Calculations on boron subarsenide (B6As) with HSE06, on the structure from r²SCAN+rVV10 yield an ε_∞ (HSE06) of 7.14.
With r²SCAN+rVV10, we obtain for YIn11N12 in Pmc21 a net magnetization of 0.00 μ_B/atom.